Simulation summary

GaAlO3 in R32
functional: MACE-MPA-0+D3(BJ) (machine-learned potential)
energy of formation: -2.66 eV/atom

α-VSO5
functional: HSE06 hybrid DFT
remark: doubtful
theoretical widest gap near the Fermi level: 3.247 eV